Task: estimate the r²SCAN+rVV10 result for the band of the symmetric N-C stretch of CH3 bonded to N (2 modes per cell) at the reacting site before the step O-H* + O-Hf(C5H5)(NMe2)2* → (O)2Hf(C5H5)(NMe2)* + HNMe2 (earlier: HfCp(NMe2)3 binds at O-H and loses NMe2 as HNMe2) on a-SiO₂ (4.1 OH/nm²) (cell covering 1.5 square nanometres) (remark: not checked against measurements; one small patch, and a learned potential made the glass).
Answer: IIR per cell (E ⊥ surface) 30 km/mol